First-principles data

Rh diffusing by the vacancy mechanism in CoSi2 (Fm-3m, cubic) (begun from Rh on an Si site and an Si vacancy, lowest pair configuration with Rh relocated to an Co site) was studied in r2SCAN meta-GGA (remark: not checked against measurements; the host rearranges differently round the pair and the lone vacancy), where its vacancy–solute binding energy, positive for attraction equals 0.77 eV.

Mn diffusing by the vacancy mechanism in VN (P-6m2, hexagonal) (substituting for V, as a complex with a vacant V site) was studied in PBEsol on r2SCAN geometries (remark: not checked against measurements), where its vacancy–solute binding energy, positive for attraction equals -0.13 eV.

Within RPBE on r2SCAN geometries, Ir migration by the vacancy mechanism in HfN (Fm-3m) (on Hf's site, paired with a vacancy of Hf) (remark: not checked against measurements) is found to have a vacancy–solute binding energy, positive for attraction of 0.08 eV.

Within PBEsol on r2SCAN geometries, Zr migration by the vacancy mechanism in IrO2 (P42/mnm) (on Ir's site, paired with a vacancy of Ir) (remark: not checked against measurements; a structure wasn't relaxed in its final electronic state) is found to have a vacancy–solute binding energy, positive for attraction of 0.27 eV.

Within PBEsol on r2SCAN geometries, Ag diffusing by the vacancy mechanism in TaB2 (P6/mmm, hexagonal) (on the Ta sublattice, in a pair with one Ta vacancy) (remark: not checked against measurements) is found to have a vacancy–solute binding energy, positive for attraction of 0.11 eV.

Rh diffusing by the vacancy mechanism in TiB2 (P6/mmm, hexagonal) (on the Ti sublattice, in a pair with one Ti vacancy) was studied in PBEsol on r2SCAN geometries (remark: not checked against measurements; may not be converged with the cell's size), where its vacancy–solute binding energy, positive for attraction equals 0.67 eV.

Within r2SCAN meta-GGA, In diffusing by the vacancy mechanism in NbSi2 (P6_222, hexagonal) (on the Si sublattice, in a pair with one Si vacancy) (remark: not checked against measurements) is found to have a vacancy–solute binding energy, positive for attraction of 0.27 eV.

Within optB86b-vdW on r2SCAN geometries, Pd diffusing by the vacancy mechanism in Ti3SiC2 (P6_3/mmc, hexagonal) (on the Si sublattice, in a pair with one Si vacancy) (remark: not checked against measurements) is found to have a vacancy–solute binding energy, positive for attraction of -0.03 eV.